## amorphous InGaZnO4 cooled from the melt at 3 K/ps, O atom (bonded to 1 In, 1 Ga and 2 Zn at 1.86 to 2.23 Å), quenched, defect-free, sample ID 2
LAK on r2SCAN geometries results
remark: such values missed their lab check; a learned potential made the glass
nuclear quadrupole coupling constant C_Q of ¹⁷O: 3.02 MHz

## amorphous In-Ga-Zn-O (In:Ga:Zn = 4:2:3), O atom (bonded to 3 In and 1 Zn; 2.81 Å from the defect) at interstitial H (charge +1; as a hydroxyl; nearest metals Zn at 2.3 Å, In at 2.6 Å, In at 2.6 Å, Zn at 2.6 Å and In at 3.0 Å)
LAK on r2SCAN geometries results
remark: such values missed their lab check; a learned potential made the glass; the structure isn't a minimum in HSE06; includes a lasting rearrangement of the glass
nuclear quadrupole coupling constant C_Q of ¹⁷O: 2.09 MHz